Computed values

A neutral In-on-Te antisite defect (next to 3 In) in trigonal In3GaTe2Se2 (space group P3m1, no. 156) (32-atom supercell, referenced to the pure elements) was studied in PBE+D3(BJ) (remark: doubtful), where its ΔEf equals 1.7 eV.
The neutral Al vacancy in orthorhombic scandium aluminum nitride Sc3AlN4 (space group Pmmm, no. 47) (+0.75% biaxial strain in the (100) plane (cubic {110}), 32-atom supercell, referenced to the pure elements) was studied in DFT-PBEsol, where its ΔEf equals 7.4 eV.
A neutral Na-on-K antisite defect in tetragonal potassium sodium lithium selenide KNaLi2Se2 (space group P4mm, no. 99) (24-atom supercell, referenced to the pure elements) was studied in AM05 (remark: doubtful: it includes the strain energy of another functional's geometry), where its ΔEf equals 0.2 eV.
A neutral Sc-on-Al antisite defect in rhombohedral scandium aluminum oxide Sc3AlO6 (space group R3, no. 146) (40-atom supercell, referenced to the pure elements) was studied in DFT-PBEsol, where its ΔEf equals -1.3 eV.